We ran r²SCAN molecular dynamics on the recoil ejection of In from the surface of clean InP(110) surface (kick 25° from the outward normal at a random open azimuth to the In atom, which has 3 In-P bonds to the surface and lies 0.64 Å below the highest atom, 1.47 nm² cell at 0 K, one trajectory after a recoil of 6.631 eV) and found that its kinetic energy of the In along the normal (at 18.98 fs) is 4.84 eV, its kinetic energy of the In along the normal (at 37.04 fs) is 3.78 eV, its kinetic energy of the In along the normal (at 57.46 fs) is 3.07 eV, its kinetic energy of the In along the normal (at 79.76 fs) is 2.62 eV, its kinetic energy of the In along the normal (at 103.83 fs) is 2.20 eV and its kinetic energy of the In along the normal (at 133.05 fs) is 1.73 eV.